Computed values

compound & space group & theory & minimum distance from C to its nearest neighbors [Å] & d_max from C to its first coordination shell [Å] \\
\hline
natrite (soda ash) & - & DFT (PBEsol) & 1.295 & 1.297 \\
monoclinic Si8C3Ge5 & Cm, monoclinic & DFT (PBEsol) & 1.874 & 2.063 \\
monoclinic Zr3Hf3SiC2N3 & Cm, monoclinic & DFT (PBEsol) & 2.293 & 2.378 \\
monoclinic ordered Hf0.5Zr1.5CN & Cm, monoclinic & DFT-LDA & 2.257 & 2.310 \\
monoclinic ordered W0.8Mo0.2C & Cm, monoclinic & r2SCAN meta-GGA & 2.195 & 2.205 \\
monoclinic Si4C & Cm, monoclinic & r2SCAN meta-GGA & 1.884 & 2.113 \\
monoclinic ordered Sn0.5Si1.5GeC & Pm, monoclinic & r2SCAN meta-GGA & 1.863 & 1.963 \\
Hf3CN2 & P21/m & r2SCAN meta-GGA & 2.238 & 2.277 \\
GeC3O8 & C2 & r2SCAN meta-GGA & 1.362 & 1.463 \\
monoclinic SnSi5C6 & Pm, monoclinic & DFT (PBEsol) & 1.835 & 2.133 \\
monoclinic Hf2CN & C2, monoclinic & DFT (PBE) & 2.280 & 2.303 \\
Ta4Ti3C7 & Cm & DFT (PBEsol) & 2.140 & 2.234 \\
monoclinic Si4GeCSn2 & Cm, monoclinic & r2SCAN meta-GGA & 1.932 & 1.963 \\
monoclinic Ni2TeCS2 & P21, monoclinic & DFT (PBE) & 1.710 & 2.088 \\
monoclinic NbHf5C6 & C2/m, monoclinic & r2SCAN meta-GGA & 2.268 & 2.332 \\
monoclinic Nb6C5 & C2/m & DFT (PBEsol) & 2.103 & 2.252 \\